crystal & symmetry & case & method & result & observed \\
\hline
BaEu2ZnO5 & Pnma & - & r2SCAN+D4 & local spin moment on Eu 5.98 Bohr magnetons & - \\
rock salt europium selenide & Fm-3m & - & rev-vdW-DF2 & local spin moment on Eu 6.75 Bohr magnetons & ordered moment = 6.96 μB (NaCl type, for Eu, extrapolated to 0 K) \\
K2EuGeSe5 & P21/c & - & optB88-vdW & local spin moment on Eu 6.73 Bohr magnetons & - \\
EuCd2P2 & P-3m1 & - & DFT-r2SCAN & local spin moment on Eu 6.83 Bohr magnetons & - \\
EuGa2Se4 & Fddd & - & DFT-PBEsol & local spin moment on Eu 6.81 Bohr magnetons & - \\
KEuSiS4 & P21 & - & DFT-PBEsol & local spin moment on Eu 6.34 Bohr magnetons & - \\
EuCdGeSe4 & Ama2 & - & DFT-r2SCAN & local spin moment on Eu 6.87 Bohr magnetons & - \\
rock salt europium telluride & - & - & DFT-PBEsol & local spin moment on Eu 6.78 Bohr magnetons & ordered moment = 6.94 μB (NaCl type, for Eu, extrapolated to 0 K) \\
rock-salt EuS & Fm-3m & - & DFT (LDA) & local spin moment on Eu 6.62 Bohr magnetons & - \\
EuCdGeS4 & Ama2 & - & PBE+D3 & local spin moment on Eu 6.75 Bohr magnetons & - \\
K2EuSiSe5 & P21/c & - & revPBE+D3 & local spin moment on Eu 6.76 Bohr magnetons & - \\
Eu2O2(SO4) & C2/c & - & LAK & local spin moment on Eu 6.06 Bohr magnetons; local spin moment on O 0.19 Bohr magnetons & - \\
LiEuPSe4 & Ama2 & - & DFT-r2SCAN & local spin moment on Eu 6.78 Bohr magnetons & - \\
EuMg2Sb2 & P-3m1 & - & r2SCAN+D3 & local spin moment on Eu 6.92 Bohr magnetons & - \\
KEuGeS4 & P21 & - & revPBE & local spin moment on Eu 6.41 Bohr magnetons & - \\
europium manganite & Pnma & - & LAK & local spin moment on Eu 6.34 Bohr magnetons; local spin moment on Mn 3.18 Bohr magnetons & - \\
zircon-type europium orthovanadate & - & based on the r2SCAN crystal structure & r2SCAN with its own U and V & local spin moment on Eu 5.94 Bohr magnetons & - \\
Li2EuGeS4 & I-42m & - & AM05 & local spin moment on Eu 6.78 Bohr magnetons & - \\
Eu3In2P4 & Pnnm & - & BEEF-vdW & local spin moment on Eu 6.82 Bohr magnetons & - \\
EuIrGe3 & I4mm & - & rVV10 & local spin moment on Eu 6.70 Bohr magnetons & - \\
EuTiO3 & Pm-3m & - & BLYP & local spin moment on Eu 6.64 Bohr magnetons & - \\
EuZnGeS4 & Fddd & - & DFT-PBE & local spin moment on Eu 6.75 Bohr magnetons & - \\
EuIr2Si2 & I4/mmm & - & LAK & local spin moment on Eu 6.70 Bohr magnetons & - \\
rock salt europium monoxide & - & - & DFT-r2SCAN & local spin moment on Eu 6.63 Bohr magnetons & ordered moment = 6.9 μB (rock salt, for Eu) \\
europium & Im-3m & - & HSEsol & local spin moment on Eu 7.25 Bohr magnetons & Eu (bcc, Im-3m): ordered moment = 5.9 μB (for Eu, helicoidal structure) \\
EuRu4Sb12 & Im-3 & - & r2SCAN+rVV10 & local spin moment on Eu 6.86 Bohr magnetons & - \\